Computed values

When BaTa2O6 in C2/m is calculated with r2SCAN, the V<sub>zz</sub>(Ba) is -9.74 ×10²¹ V/m², the electric field gradient asymmetry η at the barium nucleus is 0.80, the magnitude of e²qQ/h at the Ba site is 55.6 MHz, the highest nuclear quadrupole resonance frequency of barium is 30.6 MHz, the V<sub>zz</sub>(Ta) is -13.7 ×10²¹ V/m² and the electric field gradient asymmetry η at the tantalum nucleus is 0.93.

We ran r2SCAN on Fe5Rh in Cmmm and found that its V<sub>zz</sub>(Rh) is 1.51 ×10²¹ V/m² and its electric field gradient asymmetry η at the rhodium nucleus is 0.71.

We ran r2SCAN on Ce<sub>3</sub>MgAlS<sub>7</sub> in P6<sub>3</sub>, #173 and found that its V<sub>zz</sub>(Mg) is -0.084 ×10²¹ V/m², its electric field gradient asymmetry η at the magnesium nucleus is 0.00, its magnitude of e²qQ/h at the Mg site is 0.406 MHz, its highest nuclear quadrupole resonance frequency of magnesium is 0.122 MHz, its V<sub>zz</sub>(Al) is -0.34 ×10²¹ V/m² and its electric field gradient asymmetry η at the aluminum nucleus is 0.00.

When Tc2Br3F3 in P2/c is calculated with r²SCAN+rVV10, the V<sub>zz</sub>(Tc) is 18.2 ×10²¹ V/m², the electric field gradient asymmetry η at the technetium nucleus is 0.16, the magnitude of e²qQ/h at the Tc site is 56.7 MHz and the highest nuclear quadrupole resonance frequency of technetium is 9.43 MHz.

We ran r2SCAN on strontium monofluorophosphate in P2<sub>1</sub>/c, #14 and found that its V<sub>zz</sub>(F) is 16.4 ×10²¹ V/m² and its electric field gradient asymmetry η at the fluorine nucleus is 0.10.

When Pd<sub>2</sub>RhSe<sub>2</sub> in Ibam, #72 is calculated with r2SCAN, the V<sub>zz</sub>(Rh) is 4.28 ×10²¹ V/m², the electric field gradient asymmetry η at the rhodium nucleus is 0.16, the V<sub>zz</sub>(Se) is -7.74 ×10²¹ V/m² and the electric field gradient asymmetry η at the selenium nucleus is 0.75.

We ran r2SCAN on BaPd<sub>4</sub>Ge<sub>4</sub> in I4/m, #87 and found that its V<sub>zz</sub>(Ba) is 14.3 ×10²¹ V/m², its electric field gradient asymmetry η at the barium nucleus is 0.00, its magnitude of e²qQ/h at the Ba site is 81.7 MHz, its highest nuclear quadrupole resonance frequency of barium is 40.8 MHz, its V<sub>zz</sub>(Pd) is -4.12 ×10²¹ V/m² and its electric field gradient asymmetry η at the palladium nucleus is 0.37.

When BaPb<sub>2</sub>MnBr<sub>8</sub> in P2/m, #10 is calculated with r²SCAN+U+rVV10, the V<sub>zz</sub>(Mn) is 1.64 ×10²¹ V/m², the electric field gradient asymmetry η at the manganese nucleus is 0.17, the magnitude of e²qQ/h at the Mn site is 13.1 MHz and the highest nuclear quadrupole resonance frequency of manganese is 3.89 MHz.

We ran r2SCAN on Mo<sub>3</sub>Se<sub>3</sub>I in R-3, #148 and found that its V<sub>zz</sub>(Mo) is 3.02 ×10²¹ V/m², its electric field gradient asymmetry η at the molybdenum nucleus is 0.36, its magnitude of e²qQ/h at the Mo site is 1.60 MHz, its highest nuclear quadrupole resonance frequency of molybdenum is 0.470 MHz, its V<sub>zz</sub>(Se) is 6.26 ×10²¹ V/m² and its electric field gradient asymmetry η at the selenium nucleus is 0.90.

We ran r2SCAN on Cm2SiO4(CO3) in P-1 and found that its V<sub>zz</sub>(Si) is 1.51 ×10²¹ V/m², its electric field gradient asymmetry η at the silicon nucleus is 0.74, its V<sub>zz</sub>(C) is 3.05 ×10²¹ V/m² and its electric field gradient asymmetry η at the carbon nucleus is 0.11.

We ran r²SCAN+U on Sr<sub>3</sub>LaTi<sub>4</sub>O<sub>12</sub> in Amm2, #38 and found that its V<sub>zz</sub>(La) is -7.92 ×10²¹ V/m², its electric field gradient asymmetry η at the lanthanum nucleus is 0.24, its magnitude of e²qQ/h at the La site is 39.4 MHz and its highest nuclear quadrupole resonance frequency of lanthanum is 8.40 MHz.

When ScCo<sub>2</sub>CP in Cmcm, #63 is calculated with r2SCAN, the V<sub>zz</sub>(Sc) is 3.05 ×10²¹ V/m², the electric field gradient asymmetry η at the scandium nucleus is 0.13, the magnitude of e²qQ/h at the Sc site is 16.2 MHz, the highest nuclear quadrupole resonance frequency of scandium is 3.47 MHz, the V<sub>zz</sub>(Co) is -2.19 ×10²¹ V/m² and the electric field gradient asymmetry η at the cobalt nucleus is 0.95.

When ScHfGa<sub>3</sub> in Cmcm, #63 is calculated with r2SCAN, the V<sub>zz</sub>(Sc) is -1.94 ×10²¹ V/m², the electric field gradient asymmetry η at the scandium nucleus is 0.39, the magnitude of e²qQ/h at the Sc site is 10.3 MHz, the highest nuclear quadrupole resonance frequency of scandium is 2.17 MHz, the V<sub>zz</sub>(Hf) is -13.5 ×10²¹ V/m² and the electric field gradient asymmetry η at the hafnium nucleus is 0.38.

We ran r²SCAN+rVV10 on Ra3CeSe7 in Imm2 and found that its V<sub>zz</sub>(Ce) is -4.29 ×10²¹ V/m² and its electric field gradient asymmetry η at the cerium nucleus is 0.21.

We ran r²SCAN+rVV10 on Na2Ba3PaS6 in C2/m and found that its V<sub>zz</sub>(Na) is 0.34 ×10²¹ V/m², its electric field gradient asymmetry η at the sodium nucleus is 0.43, its magnitude of e²qQ/h at the Na site is 0.867 MHz and its highest nuclear quadrupole resonance frequency of sodium is 0.446 MHz.

We ran r2SCAN on ThNbN<sub>3</sub> in Cmcm, #63 and found that its V<sub>zz</sub>(Th) is 9.98 ×10²¹ V/m², its electric field gradient asymmetry η at the thorium nucleus is 0.72, its magnitude of e²qQ/h at the Th site is 750 MHz, its highest nuclear quadrupole resonance frequency of thorium is 208 MHz, its V<sub>zz</sub>(Nb) is -13.1 ×10²¹ V/m² and its electric field gradient asymmetry η at the niobium nucleus is 0.13.

We ran r2SCAN on BaMg<sub>2</sub>In in P4/nmm, #129 and found that its V<sub>zz</sub>(Ba) is 6.70 ×10²¹ V/m², its electric field gradient asymmetry η at the barium nucleus is 0.00, its magnitude of e²qQ/h at the Ba site is 38.2 MHz, its highest nuclear quadrupole resonance frequency of barium is 19.1 MHz, its V<sub>zz</sub>(In) is 1.88 ×10²¹ V/m² and its electric field gradient asymmetry η at the indium nucleus is 0.00.

We ran r2SCAN on Ca4SiP in P4/mmm and found that its V<sub>zz</sub>(P) is -0.34 ×10²¹ V/m² and its electric field gradient asymmetry η at the phosphorus nucleus is 0.00.

We ran r²SCAN+U on PbFePuO<sub>5</sub> in C2/c, #15 and found that its V<sub>zz</sub>(Pb) is 29.6 ×10²¹ V/m², its electric field gradient asymmetry η at the lead nucleus is 0.39, its V<sub>zz</sub>(Fe) is 2.46 ×10²¹ V/m² and its electric field gradient asymmetry η at the iron nucleus is 0.41.

We ran r²SCAN+rVV10 on GdAgSe<sub>2</sub> in I4<sub>1</sub>md, #109 and found that its V<sub>zz</sub>(Ag) is 3.64 ×10²¹ V/m², its electric field gradient asymmetry η at the silver nucleus is 0.05, its V<sub>zz</sub>(Gd) is -1.86 ×10²¹ V/m², its electric field gradient asymmetry η at the gadolinium nucleus is 0.68, its magnitude of e²qQ/h at the Gd site is 57.2 MHz and its highest nuclear quadrupole resonance frequency of gadolinium is 30.7 MHz.

When LaSnO in P4/nmm, #129 is calculated with r2SCAN, the V<sub>zz</sub>(La) is 1.32 ×10²¹ V/m², the electric field gradient asymmetry η at the lanthanum nucleus is 0.00, the magnitude of e²qQ/h at the La site is 6.56 MHz, the highest nuclear quadrupole resonance frequency of lanthanum is 1.40 MHz, the V<sub>zz</sub>(Sn) is -23.7 ×10²¹ V/m² and the electric field gradient asymmetry η at the tin nucleus is 0.00.

We ran r2SCAN on CaY2Ni4Ga2 in C2/m and found that its V<sub>zz</sub>(Ca) is -3.36 ×10²¹ V/m², its electric field gradient asymmetry η at the calcium nucleus is 0.09, its magnitude of e²qQ/h at the Ca site is 3.32 MHz, its highest nuclear quadrupole resonance frequency of calcium is 0.710 MHz, its V<sub>zz</sub>(Y) is -6.16 ×10²¹ V/m² and its electric field gradient asymmetry η at the yttrium nucleus is 0.91.

When Sc5GeS5 in C2/m is calculated with r2SCAN, the V<sub>zz</sub>(Ge) is -1.08 ×10²¹ V/m², the electric field gradient asymmetry η at the germanium nucleus is 0.93, the magnitude of e²qQ/h at the Ge site is 5.14 MHz and the highest nuclear quadrupole resonance frequency of germanium is 0.792 MHz.

When SrNiUSe<sub>3</sub> in Cmcm, #63 is calculated with r2SCAN, the V<sub>zz</sub>(Sr) is 2.83 ×10²¹ V/m², the electric field gradient asymmetry η at the strontium nucleus is 0.52, the magnitude of e²qQ/h at the Sr site is 20.9 MHz, the highest nuclear quadrupole resonance frequency of strontium is 3.40 MHz, the V<sub>zz</sub>(Ni) is -1.98 ×10²¹ V/m² and the electric field gradient asymmetry η at the nickel nucleus is 0.03.

When Sc<sub>2</sub>ZrAg in P4/mmm, #123 is calculated with r2SCAN, the V<sub>zz</sub>(Sc) is -0.46 ×10²¹ V/m², the electric field gradient asymmetry η at the scandium nucleus is 0.00, the magnitude of e²qQ/h at the Sc site is 2.44 MHz, the highest nuclear quadrupole resonance frequency of scandium is 0.522 MHz, the V<sub>zz</sub>(Zr) is 1.12 ×10²¹ V/m² and the electric field gradient asymmetry η at the zirconium nucleus is 0.00.

When CaPd2AsP in I4/mmm is calculated with r2SCAN, the V<sub>zz</sub>(Ca) is 0.53 ×10²¹ V/m², the electric field gradient asymmetry η at the calcium nucleus is 0.00, the magnitude of e²qQ/h at the Ca site is 0.520 MHz, the highest nuclear quadrupole resonance frequency of calcium is 0.111 MHz, the V<sub>zz</sub>(As) is -12.2 ×10²¹ V/m² and the electric field gradient asymmetry η at the arsenic nucleus is 0.00.

We ran r2SCAN on strontium tellurate in I4<sub>1</sub>/a, #88 and found that its V<sub>zz</sub>(O) is 15.4 ×10²¹ V/m², its electric field gradient asymmetry η at the oxygen nucleus is 0.06, its magnitude of e²qQ/h at the O site is 9.56 MHz and its highest nuclear quadrupole resonance frequency of oxygen is 2.87 MHz.

We ran r2SCAN on β-sodium metavanadate in Pnma, #62 and found that its V<sub>zz</sub>(Na) is 0.59 ×10²¹ V/m², its electric field gradient asymmetry η at the sodium nucleus is 0.72, its magnitude of e²qQ/h at the Na site is 1.49 MHz, its highest nuclear quadrupole resonance frequency of sodium is 0.806 MHz, its V<sub>zz</sub>(V) is -3.70 ×10²¹ V/m² and its electric field gradient asymmetry η at the vanadium nucleus is 0.51.

When CuNi5Se8 in F-43m is calculated with r2SCAN, the V<sub>zz</sub>(Cu) is 0.00 ×10²¹ V/m².

We ran r2SCAN on TiAu6In2 in C2/m and found that its V<sub>zz</sub>(Ti) is -2.19 ×10²¹ V/m², its electric field gradient asymmetry η at the titanium nucleus is 0.79, its magnitude of e²qQ/h at the Ti site is 13.1 MHz, its highest nuclear quadrupole resonance frequency of titanium is 2.62 MHz, its V<sub>zz</sub>(In) is 7.89 ×10²¹ V/m² and its electric field gradient asymmetry η at the indium nucleus is 0.72.

We ran r2SCAN on Y<sub>6</sub>Mg<sub>23</sub>Rh in Fm-3m, #225 and found that its V<sub>zz</sub>(Y) is -0.59 ×10²¹ V/m², its electric field gradient asymmetry η at the yttrium nucleus is 0.00 and its V<sub>zz</sub>(Rh) is 0.00 ×10²¹ V/m².

When HfZrBiSb in P-3m1, #164 is calculated with r²SCAN+rVV10, the V<sub>zz</sub>(Hf) is -7.82 ×10²¹ V/m², the electric field gradient asymmetry η at the hafnium nucleus is 0.00, the magnitude of e²qQ/h at the Hf site is 637 MHz, the highest nuclear quadrupole resonance frequency of hafnium is 137 MHz, the V<sub>zz</sub>(Zr) is -2.84 ×10²¹ V/m² and the electric field gradient asymmetry η at the zirconium nucleus is 0.00.